Computed values

Compound  Space group  System  Functional  Result
Zr2RuNiBi2  I-42d, tetragonal  -  HSE06  theoretical band gap 0.71 eV
Y4Hf3  I4/mmm  +3% biaxial strain in the (001) plane  r2SCAN  energy relative to the unstrained cell 7.906 meV/atom; mean in-plane stress, positive in tension 1.257 GPa
CaLi4P2  Cmmm  -  r2SCAN  reflectance at 589 nm 32.22 %; refractive index at 589 nm 2.248; extinction coefficient at 589 nm 1.648; refractive index at 193 nm 1.506; extinction coefficient at 193 nm 1.612
Ru6PtNi2  P-3m1, trigonal  1.5 GPa  r2SCAN  theoretical band gap 0.00 eV